Calculated properties

gaseous V(OiPr), name: isopropoxovanadium by binary-encounter-Bethe (BEB) theory on Hartree-Fock orbitals with an ωB97M-V threshold (remark: not checked against measurements; Hartree-Fock's electronic state may differ from DFT's) → total electron-impact ionization cross section at 8 eV 0.495 Å², total electron-impact ionization cross section at 10 eV 1.07 Å², total electron-impact ionization cross section at 12 eV 1.65 Å², total electron-impact ionization cross section at 15 eV 2.90 Å², total electron-impact ionization cross section at 20 eV 5.61 Å², total electron-impact ionization cross section at 30 eV 9.47 Å²
Si(100)-(2×1):H with one H per dimer atom, reaction Si-H* + Hf(NMe2)4 → Si-NMe2* + HfH(NMe2)3 (Hf(NMe2)4 = tetrakis(dimethylamido)hafnium) at a full inhibitor layer of butylphosphonic acid (bound by BuPO3H2 + H* → PC4H10O3* + H2; 5.1 per nm²), less one molecule per cell,, surface cell area 1.18 nm² by r2SCAN+rVV10 (remark: not checked against measurements; a structure isn't fully relaxed; a surface atom is drawn up, over an unknown barrier; from a constrained structure, not a true saddle; other bonds change too) → energy of the transition state with respect to the separated reactants 3.82 eV, activation barrier relative to the adsorbed state 4.50 eV
Al(CH3)I2* → Al(CH3)I* + I* step on the Al-terminated γ-TiAl(110) slab by rev-vdW-DF2 → aluminum-iodine distance in the activated complex (bond being broken) 3.16 Å, imaginary frequency of the transition state (magnitude, rigid slab) 17 cm⁻¹, net adsorbate charge at the transition state from Bader analysis -1.08 e, ZPE correction to the forward barrier 0.00 eV
Ru in P6_3/mmc, self-supporting film (orientation (0001), thickness 0.64 nm), slab of 3 atomic layers, ordered N adlayer (7.9 atoms/nm²) on the top surface, 300 K, transport along [11-20] by DFT-r2SCAN (remark: not checked against measurements) → width-normalized ballistic conductance 11.2 G₀/nm, Sharvin conductance per unit area 1.36 ×10¹⁵ S/m², ballistic conductance per area normalized to the bulk value 0.930, conductivity ratio σ/σ_bulk assuming equal, constant relaxation times 0.531, ballistic conductance normalized to the clean-film value in the same crystallographic direction 0.830
OH-covered β-Ga2O3(010) (terminal hydroxyl density 5.8 nm⁻², bridging hydroxyl density 5.8 nm⁻²), N atom (in C6H6N; bonded to H and C, and to Ga of the surface) of the adsorbed product of the step OH* + aniline → NHPh* + H2O, adsorption density 0.73 nm⁻² by r2SCAN+rVV10 (remark: the product may have lower forms) → length of the N–H bond 1.01 Å, length of the N–C bond 1.38 Å, bond length between adsorbate N and surface Ga 1.88 Å, height relative to the topmost heavy atom of the surface before adsorption -0.1 Å
hexagonal BN, Sr atom occupying a B lattice site (Sr_B) by DFT-HSE06 → closest strontium–nitrogen distance, charge state +1 2.41 Å, off-centre displacement of the Sr atom at charge +1 1.40 Å, closest strontium–nitrogen distance, charge state 0 2.29 Å, off-centre displacement of the Sr atom at charge 0 1.23 Å, closest strontium–nitrogen distance, charge state -1 2.25 Å, off-centre displacement of the Sr atom at charge -1 1.19 Å
gas-phase dissociation Nb(OEt)3 → Nb(OEt)2 + OEt by B2GP-PLYP-D3(BJ)//ωB97X-D3(BJ) (remark: not checked against measurements; a structure keeps a stray imaginary mode) → bond dissociation energy at 0 K 4.27 eV
cleavage of the PFCl–F bond in gas-phase PF2Cl by PBE0-D3(BJ)//ωB97X-D3(BJ) (remark: not checked against measurements) → bond dissociation energy at 0 K 5.12 eV